First-principles data

We ran r2SCAN on La5Sn3S [P63/mcm] and found that its minimum lanthanum–sulfur bond distance d_min is 2.95 Å and its minimum lanthanum–tin bond distance d_min is 3.32 Å.
When Na2ZrGe2O7 [#2] is calculated with r2SCAN, the minimum germanium–oxygen bond distance d_min is 1.72 Å, the minimum zirconium–oxygen bond distance d_min is 2.05 Å and the minimum sodium–oxygen bond distance d_min is 2.32 Å.
When Pd6CuSe2 [#69] is calculated with r2SCAN, the minimum palladium–selenium bond distance d_min is 2.51 Å and the minimum palladium–copper bond distance d_min is 2.60 Å.
When Cs2Rb2KCuSb2 [#166] is calculated with r2SCAN+rVV10, the minimum copper–antimony bond distance d_min is 2.49 Å, the minimum rubidium–antimony bond distance d_min is 3.63 Å, the minimum cesium–copper bond distance d_min is 3.66 Å and the minimum rubidium–potassium bond distance d_min is 3.85 Å.
We ran r2SCAN on Rb3K2AtO6 [#12] and found that its minimum astatine–oxygen bond distance d_min is 2.02 Å, its minimum potassium–oxygen bond distance d_min is 2.74 Å and its minimum rubidium–oxygen bond distance d_min is 2.77 Å.
When Mn2CoRu [#44] is calculated with r2SCAN, the minimum cobalt–ruthenium bond distance d_min is 2.51 Å and the minimum manganese–cobalt bond distance d_min is 2.52 Å.
When Sr2Zn3Ga [#69] is calculated with r2SCAN, the minimum zinc–gallium bond distance d_min is 2.54 Å and the minimum strontium–zinc bond distance d_min is 3.34 Å.
When Zr10Si3Sb3 [#189] is calculated with r2SCAN, the first-neighbor distance r(Zr–Zr) is 2.73 Å, the minimum zirconium–silicon bond distance d_min is 2.79 Å and the minimum zirconium–antimony bond distance d_min is 2.85 Å.
We ran r2SCAN+rVV10 on Sr2SnAsP [#11] and found that its minimum tin–phosphorus bond distance d_min is 2.62 Å, its minimum tin–arsenic bond distance d_min is 2.71 Å and its minimum strontium–phosphorus bond distance d_min is 2.92 Å.
We ran r2SCAN+rVV10 on Cs3Ce2ScTe6 [C2/m] and found that its minimum scandium–tellurium bond distance d_min is 2.99 Å, its minimum cerium–tellurium bond distance d_min is 3.20 Å and its minimum cesium–tellurium bond distance d_min is 3.75 Å.
We ran r2SCAN+U on CaMg14MnO16 [#123] and found that its minimum magnesium–oxygen bond distance d_min is 2.02 Å, its minimum calcium–oxygen bond distance d_min is 2.14 Å and its minimum manganese–oxygen bond distance d_min is 2.14 Å.
When ordered Rb0.5Na0.5AlCl4 [#148] is calculated with r2SCAN+rVV10, the minimum aluminum–chlorine bond distance d_min is 2.14 Å, the minimum sodium–chlorine bond distance d_min is 2.79 Å and the minimum rubidium–chlorine bond distance d_min is 3.55 Å.
When Y2Si3O3N4 [P-421m] is calculated with r2SCAN, the minimum silicon–oxygen bond distance d_min is 1.64 Å, the minimum silicon–nitrogen bond distance d_min is 1.69 Å and the minimum yttrium–nitrogen bond distance d_min is 2.39 Å.
When TlBiHgTe3 [#63] is calculated with r2SCAN+rVV10, the minimum mercury–tellurium bond distance d_min is 2.81 Å, the minimum bismuth–tellurium bond distance d_min is 3.16 Å and the minimum thallium–tellurium bond distance d_min is 3.44 Å.
When Sc11Rh4Al9 [#65] is calculated with r2SCAN, the minimum scandium–rhodium bond distance d_min is 2.60 Å, the minimum rhodium–aluminum bond distance d_min is 2.74 Å and the minimum scandium–aluminum bond distance d_min is 2.93 Å.
We ran r2SCAN+rVV10 on La4As2PTe [#10] and found that its minimum lanthanum–arsenic bond distance d_min is 3.02 Å, its minimum lanthanum–phosphorus bond distance d_min is 3.08 Å and its minimum lanthanum–tellurium bond distance d_min is 3.19 Å.